Task: estimate the r2SCAN result for CaNi [P63/mmc] (remark: without LO-TO splitting).
Answer: highest-frequency Γ mode without LO–TO splitting 315 cm^-1

Task: estimate the PBEsol result for Al3As2Sb [P3m1] (remark: without LO-TO splitting).
Answer: highest-frequency Γ mode without LO–TO splitting 368 cm^-1

Q: What does rigid-ion Morse (force field) give for ZrSnO4 [I-4m2] (+2.4% biaxial strain in the (001) plane, other dimensions held) (remark: without LO-TO splitting)?
A: The highest-frequency Γ mode without LO–TO splitting is 774 cm^-1.

Task: estimate the r2SCAN result for L12 NbRh3 (remark: without LO-TO splitting).
Answer: highest-frequency Γ mode without LO–TO splitting 218 cm^-1

Q: What does r2SCAN give for BaScGeF [P4/nmm] (under biaxial strain of +2% in the (110) plane, other dimensions fixed) (remark: without LO-TO splitting)?
A: The highest-frequency Γ mode without LO–TO splitting is 250 cm^-1.

Task: estimate the MEAM (force field) result for L12 Fe3Pt [Pm-3m] ((110)-plane biaxial strain: -2.4%) (remark: without LO-TO splitting).
Answer: highest-frequency Γ mode without LO–TO splitting 255 cm^-1

Task: estimate the r2SCAN result for Sc2Co3Ir [R-3m] (remark: without LO-TO splitting).
Answer: highest-frequency Γ mode without LO–TO splitting 306 cm^-1

Task: estimate the r2SCAN result for Rb2TiCl6 [P-3m1] (remark: without LO-TO splitting).
Answer: highest-frequency Γ mode without LO–TO splitting 324 cm^-1